First-principles data

compound  symmetry  system  method  remark  result
amorphous Ta₂O₅ with a surface OH density of 4.7 nm⁻²  -  C atom (in C7H12HfNO; bonded to H, 2 C and Hf; one of 5 alike) of the adsorbed product of the step O-Hf(C5H5)(NMe2)2* + H2O → O-Hf(C5H5)(NMe2)(OH)* + HNMe2 (earlier: HfCp(NMe2)3 binds at O-H and loses NMe2 as HNMe2), areal coverage of 0.79 per square nanometer  PBEsol ΔSCF on r2SCAN+rVV10 geometries  its lab check passed, but had no case like this; one small patch, and a learned potential made the glass; the surface is metastable, as it has a lower form; the product may have lower forms  C 1s core-level binding energy (CLBE, from the surface's pre-adsorption vacuum level, aligned to one measured peak) 289.48 eV
N₂H₄ on CO-precovered Ir(111) (7.8 CO/nm²)  -  cell cross-section 1.03 nm^2  rev-vdW-DF2  the layer rearranges into a higher form than its reference, and a lower one may exist  net adsorbate charge (Bader partitioning of the electron density) 0.38 e; work-function difference between the surface with and without the adsorbate -0.70 eV; upper end of the adsorbate's harmonic vibrational spectrum 3368 1/cm
monoclinic ZrO2  P21/c  Ir on Zr's site, net spin 0 μB at charge -1 and 1 μB at charge -2  DD-r2SCAN  a lower electronic state was found; one charge is never the lowest (negative U); one vibration describes it poorly; such values missed their lab check  dimensionless Huang–Rhys coupling constant S for the defect relaxing in charge state -1 from its charge -2 geometry 110; energy of the effective phonon mode at charge -1, 1D configuration coordinate for the -1/-2 transition 26 meV; energy of the effective phonon mode at charge -2, 1D configuration coordinate for the -1/-2 transition 17 meV
Si₂Cl₆(ads) on C54-TiSi₂(111) (Si-term., 8.8 Cl/nm² preadsorbed)  -  cell cross-section 1.36 nm^2  RPBE//rev-vdW-DF2  the same calculation in rev-vdW-DF2 missed its lab check on clean surfaces; the surface itself rearranges; the layer rearranges into a lower form than its reference; the layer has a lower arrangement that the search missed; the search may have missed a lower arrangement of the layer; may include a further rebuilding of the surface  adsorbate binding energy (negative = attractive) 0.38 eV; coverage-induced change in adsorption energy from the clean surface (positive if weaker) 0.00 eV
zinc-blende GaAs  -  N_As-Hᵢ associate, net spin moment: 1 μB for charge 0, 0 μB for charge -1, metastable defect configuration for charge -1  HISS  this method missed its lab check  transition level ε(0/−1) measured from the VBM 1.60 eV; transition level ε(0/−1) measured down from the CBM 0.12 eV
Nb atom dissolved interstitially in amorphous Ta₄N  -  largest-void insertion with ionic relaxation, mean of the per-site values  r2SCAN meta-GGA  a learned potential made the glass  Bader charge of Nb at the saddle point of the lowest-barrier hop 0.44 e; QTAIM atomic volume of Nb at the saddle point of the hop with the smallest migration barrier 16.5 Å3; magnetic moment of Nb at the saddle point of the jump with the lowest migration barrier 0 μ_B; first-neighbor distance of Nb at the saddle of the hop with the lowest activation energy 2.28 angstrom
interstitial H in amorphous In2O3 (in cells of 150 atoms)  -  number of atoms: 150, sample index: 4, Fermi level: CBM, reference: ½H₂  DD-PBE0  a learned potential made the glass; not checked against measurements; includes a lasting rearrangement of the glass  formation energy of a hydroxyl with two nearby trapped electrons at the most stable site in charge state -1 -0.04 eV
amorphous Ga-Zn oxide (Ga:Zn = 2:1)  -  O atom (bonded to 3 Ga at 1.84 to 1.97 Å), defect-free, quenched sample 4  r2SCAN meta-GGA  such values missed their lab check; a learned potential made the glass  ¹⁷O NMR quadrupolar coupling parameter C_Q 4.64 MHz; EFG asymmetry parameter η 0.82